Computed values

* single gold adatom on a bare NiAl(110) surface: r²SCAN+rVV10 adatom–Al bond length (shortest) at the lowest-barrier diffusion transition state 2.43 Å, height above the topmost atom of the clean surface at the saddle point of the lowest-barrier hop 1.87 Å, Bader charge at the saddle point of the lowest-barrier hop -0.69 e, Hirshfeld spin moment (absolute value) of the diffusing adatom at the top of the lowest hopping barrier 0.00 μB